formula & space group & case & functional & remark & result \\
\hline
LaCuRhGe2 & I-4m2 & - & r²SCAN+SOC & - & density of states N(E) averaged over approximately E$_{F}$ ± 0.2 eV 0.665 states/eV per atom \\
LaPdSi & P63/mmc & (11-20) surface, 6.3 Å film & HSE06 & doubtful: it includes the strain energy of another functional's geometry & E$_{surf}$ 1.34 J/m2 \\
Co$_{8}$NiB$_{2}$Si$_{4}$ & I$\bar{4}$2m, #121 & neutral Co vacancy, 30-atom cell & optB88-vdW & - & density of states N(E) averaged over approximately E$_{F}$ ± 0.4 eV 0.815 states/eV per atom \\
SrTaNO$_{2}$ & I4cm, #108 & neutral O vacancy, 40-atom cell & r²SCAN & - & average outward relaxation of the first-neighbor shell around the defect -0.008 Å; largest displacement magnitude among host-lattice atoms 0.084 Å \\